When tetragonal LaIr2Zn2 (P4/mmm, No. 123) is calculated with r2SCAN meta-GGA (remark: metallic, and in good metals electrons carry most of the heat), the bulk over shear modulus is 4.08, the longitudinal sound speed is 3.88 km/s, the transverse sound speed is 1.67 km/s, the mean sound speed is 1.88 km/s, the Debye temperature is 210 K and the minimum lattice thermal conductivity is 0.56 W/(m K). We ran r2SCAN meta-GGA on monoclinic PtAgAu2 (Cm, No. 8) and found that its width of hyperbolic range is 0.00 eV and its mean interband ε2 from 800 to 2500 nm is 25. When Ir-193 Mossbauer data on monoclinic IrPt3Ge4 (Pm, No. 6) is calculated with r2SCAN meta-GGA, the isomer shift against Ir metal (Ir) is -0.86 mm/s. When orthorhombic TiMn2Ga3 (Cmmm, No. 65) is calculated with r2SCAN meta-GGA (remark: metallic, and in good metals electrons carry most of the heat), the bulk over shear modulus is 1.47, the longitudinal sound speed is 5.26 km/s, the transverse sound speed is 3.14 km/s, the mean sound speed is 3.48 km/s, the Debye temperature is 422 K and the minimum lattice thermal conductivity is 1.1 W/(m K).